{"compound": "ordered Sn0.375Ge0.0625Si0.5625", "space_group": "Cm", "system": "Si-site Pb (Pb_Si) (site 8 of 9), sublattice concentration 1/27", "method": "r2SCAN", "substitution energy [eV]": 0.26}
{"compound": "Ga2AlAs3", "space_group": "P31m", "method": "PBEsol", "hole mass (harmonic mean over directions) [m_e]": 0.141, "shear modulus (Hill average) [GPa]": 40.89, "Young's modulus (Hill average) [GPa]": 102.8, "elastic constant C11 [GPa]": 130.5, "elastic constant C12 [GPa]": 46.71}
{"compound": "BiPd4Pt4", "space_group": "I4/mmm", "system": "neutral Bi-on-Pd antisite defect (Bi_Pd), 27-atom simulation cell", "method": "r2SCAN", "density of states within about 0.4 eV of the Fermi level [states/eV per atom]": 0.761}
{"compound": "Ni3PtCa2", "space_group": "R-3m", "method": "r2SCAN", "density of states within about 0.4 eV of the Fermi level [states/eV per atom]": 0.728}
{"compound": "Cd5SSe2Te2", "space_group": "Cm", "system": "(010) surface, 6.6-Å-thick slab", "method": "mBEEF", "ionization potential [eV]": 5.87}
{"compound": "Ca2Y4AlGaO2", "space_group": "I4/mmm", "method": "SevenNet-0 (machine-learned potential)", "energy of formation [eV per atom]": -1.45}
{"compound": "CuTaTi", "space_group": "P4/nmm", "system": "neutral Ti-site vacancy (V_Ti), 24-atom simulation cell, with respect to the elemental phases", "method": "r2SCAN+SOC", "remark": "doubtful: it includes the strain energy of another functional's geometry", "defect formation energy [eV]": 3.14}
{"compound": "Cu3TiO4", "space_group": "Cm", "system": "(010) surface, 7.3-Å-thick slab", "method": "HSE06", "calculated band gap [eV]": 0.00, "observed": "bulk Cu3TiO4 (phase not stated): optical gap 2.15 eV (powder, Tauc plot with exponent 1/2, UV-Vis DRS Tauc plot)"}
{"compound": "B2Al8P2Sb7As", "space_group": "Pm", "method": "MACE-MPA-0 (machine-learned potential)", "shear modulus (Hill average) [GPa]": 27.57, "Young's modulus (Hill average) [GPa]": 72.51, "highest zone-centre vibration of the computed cell [cm⁻¹]": 452.7, "energy of mixing from BAl4PSb4 and BAl4PAs4 in the R3m structure [meV/atom]": -6.507, "Poisson's ratio (Hill average)": 0.315, "Vickers hardness (empirical estimate) [GPa]": 4.163}
{"compound": "W2NbCN2", "space_group": "Amm2", "system": "N-site O (O_N) (next to 2 Nb and 4 W), 25% O-doped", "method": "r2SCAN", "density of states within about 0.4 eV of the Fermi level [states/eV per atom]": 0.375}
{"compound": "SnY4Te4", "space_group": "C2/m", "system": "(010) surface, 8.6-Å-thick slab", "method": "r2SCAN", "electron affinity [eV]": 3.77}
{"compound": "Mg4Ag3Ge", "space_group": "R-3m", "system": "(11-20) surface, 4.7 Å film", "method": "r2SCAN", "work function [eV]": 3.92}
{"compound": "NbTa2VC4", "space_group": "R3m", "method": "PBEsol", "elastic constant C33 [GPa]": 565.4, "elastic constant C44 [GPa]": 257.3, "Poisson's ratio (Hill average)": 0.224, "longitudinal speed of sound in a polycrystal [km/s]": 7.533, "transverse speed of sound in a polycrystal [km/s]": 4.490, "elastic Debye temperature [K]": 677.2}
{"compound": "WNb2HfN2", "space_group": "P4mm", "system": "neutral W-on-Hf antisite defect (W_Hf), 24-atom simulation cell", "method": "r2SCAN", "mean outward shift of the defect site's first shell of neighbours [Å]": -0.072, "largest shift of a host atom [Å]": 0.143}
{"compound": "LaBaO2I", "space_group": "I4mm", "method": "MACE-MPA-0 (machine-learned potential)", "bulk modulus [GPa]": 36}
{"compound": "ZnAl3", "space_group": "C2/m", "method": "r2SCAN+D3(BJ)", "density of states within about 0.4 eV of the Fermi level [states/eV per atom]": 0.345}